lithium titanium sulfide Li2TiS3 in C2/m, No. 12 by r2SCAN + spin-orbit coupling -> valence spin splitting 0.00 meV, valence spin splitting coefficient α 0.00 eV Å, conduction spin splitting 0.00 meV, conduction spin splitting coefficient α 0.00 eV Å
rubidium potassium rhodium oxide RbKRh2O4 in P-6m2, No. 187 by r2SCAN + spin-orbit coupling -> valence spin splitting 0.00 meV, conduction spin splitting 0.00 meV
CsSBr2 in C2, No. 5 by r2SCAN + spin-orbit coupling -> valence spin splitting 13 meV, valence spin splitting coefficient α 0.22 eV Å, conduction spin splitting 21 meV, conduction spin splitting coefficient α 0.13 eV Å
TlLaTeS in R-3m, No. 166 by r2SCAN + spin-orbit coupling -> valence spin splitting 0.00 meV, valence spin splitting coefficient α 0.00 eV Å, conduction spin splitting 0.00 meV, conduction spin splitting coefficient α 0.00 eV Å
strontium gold arsenide Sr8AuAs5 in I-4, No. 82 by r2SCAN + spin-orbit coupling -> valence spin splitting 60 meV, conduction spin splitting 230 meV, conduction spin splitting coefficient α 0.93 eV Å
potassium niobate in P4mm, No. 99 by r2SCAN + spin-orbit coupling -> valence spin splitting 0.00 meV, conduction spin splitting 0.00 meV
arsenic triselenide in R-3m, No. 166 by r2SCAN + spin-orbit coupling -> valence spin splitting 0.00 meV, valence spin splitting coefficient α 0.00 eV Å, conduction spin splitting 0.00 meV, conduction spin splitting coefficient α 0.00 eV Å
C5H10N2O5 in C2/c, No. 15 by r2SCAN + spin-orbit coupling -> valence spin splitting 0.00 meV, valence spin splitting coefficient α 0.00 eV Å, conduction spin splitting 0.00 meV, conduction spin splitting coefficient α 0.00 eV Å
potassium scandium oxide KScO2 in R-3m, No. 166 by r2SCAN + spin-orbit coupling -> valence spin splitting 0.00 meV, valence spin splitting coefficient α 0.00 eV Å, conduction spin splitting 0.00 meV, conduction spin splitting coefficient α 0.00 eV Å
C9H13NO3 in P2_1, No. 4 by r2SCAN + spin-orbit coupling -> valence spin splitting 0.00 meV, conduction spin splitting 0.00 meV
CaLaON in P4/mmm, No. 123 by r2SCAN + spin-orbit coupling -> valence spin splitting 0.00 meV, valence spin splitting coefficient α 0.00 eV Å, conduction spin splitting 0.00 meV, conduction spin splitting coefficient α 0.00 eV Å
Sr8P5F in I-4 by r2SCAN + spin-orbit coupling -> valence spin splitting 0.00 meV, conduction spin splitting 0.00 meV
potassium ruthenium hydride K4RuH6 in R-3c, No. 167 by r2SCAN + spin-orbit coupling -> valence spin splitting 0.00 meV, valence spin splitting coefficient α 0.00 eV Å, conduction spin splitting 0.00 meV, conduction spin splitting coefficient α 0.00 eV Å
K2PtSeS in Imm2, No. 44 by r2SCAN + spin-orbit coupling -> valence spin splitting 9 meV, conduction spin splitting 97 meV
Na5Li3Ti5O14 in P1 by r2SCAN + spin-orbit coupling -> valence spin splitting 0.00 meV, conduction spin splitting 0.00 meV
potassium platinum rhodium oxide K2PtRh2O6 in C2/m, No. 12 by r2SCAN + spin-orbit coupling -> valence spin splitting 0.00 meV, valence spin splitting coefficient α 0.00 eV Å, conduction spin splitting 0.00 meV, conduction spin splitting coefficient α 0.00 eV Å
barium niobium oxide Ba5Nb2O10 in Cmc2_1, No. 36 by r2SCAN + spin-orbit coupling -> valence spin splitting 7 meV, conduction spin splitting 0.00 meV
copper titanium sulfide Cu4TiS4 in I-42m, No. 121 by r2SCAN + spin-orbit coupling -> valence spin splitting 1 meV, conduction spin splitting 2 meV
potassium tantalum vanadium oxide KTaV2O8 in Pnma, No. 62 by r2SCAN + spin-orbit coupling -> valence spin splitting 0.00 meV, valence spin splitting coefficient α 0.00 eV Å, conduction spin splitting 0.00 meV, conduction spin splitting coefficient α 0.00 eV Å
lithium strontium rhenium nitride LiSr2ReN4 in P2_1/m, No. 11 by r2SCAN + spin-orbit coupling -> valence spin splitting 0.00 meV, valence spin splitting coefficient α 0.00 eV Å, conduction spin splitting 0.00 meV, conduction spin splitting coefficient α 0.00 eV Å
Sr2Co(CO3)F5 in P2_1/c, No. 14 by r2SCAN + spin-orbit coupling -> valence spin splitting 0.00 meV, valence spin splitting coefficient α 0.00 eV Å, conduction spin splitting 0.00 meV, conduction spin splitting coefficient α 0.00 eV Å
C16H14O4 in P-1, No. 2 by r2SCAN + spin-orbit coupling -> valence spin splitting 0.00 meV, valence spin splitting coefficient α 0.00 eV Å, conduction spin splitting 0.00 meV, conduction spin splitting coefficient α 0.00 eV Å
Sb2Se3 in C2/m by r2SCAN + spin-orbit coupling -> valence spin splitting 0.00 meV, valence spin splitting coefficient α 0.00 eV Å, conduction spin splitting 0.00 meV, conduction spin splitting coefficient α 0.00 eV Å
cesium potassium cadmium hydride CsK3Cd2H8 in P-3m1, No. 164 by r2SCAN + spin-orbit coupling -> valence spin splitting 0.00 meV, valence spin splitting coefficient α 0.00 eV Å, conduction spin splitting 0.00 meV, conduction spin splitting coefficient α 0.00 eV Å
Sr5W3O14 in Cc by r2SCAN + spin-orbit coupling -> valence spin splitting 0.00 meV, conduction spin splitting 22 meV, conduction spin splitting coefficient α 0.23 eV Å
SbO2F in Pnna by r2SCAN + spin-orbit coupling -> valence spin splitting 0.00 meV, valence spin splitting coefficient α 0.00 eV Å, conduction spin splitting 0.00 meV, conduction spin splitting coefficient α 0.00 eV Å
C11H10Br2O3 in P2_1, No. 4 by r2SCAN + spin-orbit coupling -> valence spin splitting 4 meV, conduction spin splitting 0.00 meV
strontium zinc telluride Sr2ZnTe3 in Pnma, No. 62 by r2SCAN + spin-orbit coupling -> valence spin splitting 0.00 meV, valence spin splitting coefficient α 0.00 eV Å, conduction spin splitting 0.00 meV, conduction spin splitting coefficient α 0.00 eV Å
yttrium orthovanadate in Cmcm, No. 63 by r2SCAN + spin-orbit coupling -> valence spin splitting 0.00 meV, valence spin splitting coefficient α 0.00 eV Å, conduction spin splitting 0.00 meV, conduction spin splitting coefficient α 0.00 eV Å
CH7N7O4 in Pc by r2SCAN + spin-orbit coupling -> valence spin splitting 0.00 meV, conduction spin splitting 0.00 meV
thallium scandium fluoride Tl2ScF5 in C2/c, No. 15 by r2SCAN + spin-orbit coupling -> valence spin splitting 0.00 meV, valence spin splitting coefficient α 0.00 eV Å, conduction spin splitting 0.00 meV, conduction spin splitting coefficient α 0.00 eV Å
lithium zinc rhenium nitride LiZn2ReN4 in Pmn2_1, No. 31 by r2SCAN + spin-orbit coupling -> valence spin splitting 0.00 meV, conduction spin splitting 7 meV, conduction spin splitting coefficient α 0.13 eV Å